NbRhNi (No. 38); LDA (remark: doubtful: it includes the strain energy of another functional's geometry); formation energy -0.33 eV/atom
SnGeCSi₅ (No. 16); r2SCAN; formation energy 0.32 eV/atom
PdSnSe₃ (No. 11), atomically thin sheet, thickness 1 layer; r²SCAN+D3(BJ); formation energy -0.30 eV/atom
La₂NiAgZn (No. 11); rVV10 (remark: doubtful: it includes the strain energy of another functional's geometry); formation energy -0.34 eV/atom
Ba₄Sr₂Ca₃ (No. 12); LDA (remark: doubtful: it includes the strain energy of another functional's geometry); formation energy 0.07 eV/atom
Zr₃Si₂ (No. 127); r2SCAN; formation energy -0.93 eV/atom [experiment: formation enthalpy = -92 kcal/mol (tetragonal)]
Co₄Ni₈Cu (No. 12); r2SCAN; formation energy 0.02 eV/atom
SrRhBi (No. 11); r2SCAN; formation energy -0.60 eV/atom
Y₆GaAs₂ (No. 189); optB88-vdW (remark: doubtful: it includes the strain energy of another functional's geometry); formation energy -0.80 eV/atom
CaNiCN (No. 129); TM (remark: doubtful: it includes the strain energy of another functional's geometry); formation energy -0.54 eV/atom
Sc₂Al₃Ge₂ (No. 12); r²SCAN+SOC (remark: doubtful: it includes the strain energy of another functional's geometry); formation energy -0.53 eV/atom
SiC₃N₄ (No. 6); vdW-DF3-opt1 (remark: doubtful: it includes the strain energy of another functional's geometry); formation energy 0.12 eV/atom